Computed values

Sn4GeS3Te2 (Cm) (uniaxial strain ε = +4.5% along [010]) was studied in DFT (PBEsol), where its volume equals 25.9 Å³ per atom.